Q: What does rev-vdW-DF2//r²SCAN+rVV10 give for HfCl4 adsorbed on rutile SnO2(110) bearing 4.7 on-top (terminal) OH and 4.7 bridging OH per square nanometre (1.29 nm² cell) (remark: not checked against measurements; sensitive to the slab's thickness)?
A: The non-dissociative adsorption energy (negative if bound) is -1.42 eV.

Task: estimate the optB88-vdW//r²SCAN+rVV10 result for the reaction SiMe2(tBu)(NMe2) → C8H20NSi* + H* (by C-H scission; SiMe2(tBu)(NMe2) = (tert-butyl)(dimethylamino)dimethylsilane) on bare W(110) slab (1.13 nm² cell) (remark: not checked against measurements).
Answer: energy change from isolated reactants to adsorbed products, surface annealed -1.90 eV

Q: What does HSE06-D3(BJ)//r²SCAN+rVV10 give for the reaction N-H* + MoCl5 → N-MoCl4* + HCl at a full inhibitor layer of butyltrihydroxysilane (bound by Si(nBu)(OH)3 + NH2* → SiC4H11O3* + NH3; 3.4 per nm²) on a-Si3N4 with 4.3 NH2/nm² and 4.3 NH/nm² (1.16 nm² cell) (remark: not checked against measurements; a higher saddle may lie on the way; from a constrained structure, not a true saddle; its edge-sharing tetrahedra may be unusually reactive; one patch of a glass that a learned potential made; the slab has a lower form)?
A: The transition-state energy relative to the separated reactants is 2.09 eV and the ETS(inhibited) − ETS(uninhibited), each at its best site is 3.36 eV.

Task: estimate the rev-vdW-DF2//r²SCAN+rVV10 result for MoCl5 adsorbed on a full inhibitor layer of 1,3-diisopropylimidazol-2-ylidene (bound by IiPr → C9H15N2* + ½ H2; 1.7 per nm²) on clean TiN(100) (1.78 nm² cell) (remark: not checked against measurements; its electronic state is in doubt).
Answer: non-dissociative adsorption energy (negative if bound) -3.32 eV